Calculations on an O vacancy with added 2 H (charge 0; 0.9 Å into the orthorhombic Hf0.5Zr0.5O2 from the interface; nearest its centre are H at 0.8 Å, H at 0.9 Å and Zr at 1.7 Å) in a stack of orthorhombic Hf0.5Zr0.5O2(100) on amorphous SiO2 with PBEsol on HSE06 geometries (remark: atoms' shifts narrowly missed their lab check; one small model of the interface; the alloy is an ordered stand-in) yield an initial-state O 1s binding energy shift due to the defect, for a single atom 2.9 Å from the defect centre of 0.03 eV, an initial-state O 1s core-electron binding energy shift (ΔCEBE) induced by the defect on one atom lying 3.0 Å from its centre, the lower in value of 2 classes at that radius of 0.10 eV, a defect-induced ΔEB(O 1s) (initial state, one atom 3.0 Å from the defect center, higher of 2 distinct values there) of 0.16 eV, a defect-induced ΔEB(O 1s) (initial state, averaged over 2 atoms 3.1 Å from the defect center, lower of 2 distinct values there) of -0.22 eV, a defect-induced ΔEB(O 1s) (initial state, one atom 3.1 Å from the defect center, higher of 2 distinct values there) of -0.08 eV and a defect-induced ΔEB(Si 2p) (initial state, averaged over 2 atoms 3.1 Å from the defect center) of 0.01 eV.